{"compound": "TlInSc2O4", "space_group": "Cm", "method": "DFT (PBEsol)", "energy of mixing from TlScO2 and InScO2 in the Ima2 structure [meV/atom]": -5.122}